Computed values

crystal  space group  theory  theoretical least direct gap [eV]
tetragonal Tl4GeTe4  P-42_1c, tetragonal  HSE06  1.01